According to r2SCAN, AlRhCo₃Ti₃ (space group C222₁) has a cell volume per atom of 13.4 Å3/atom.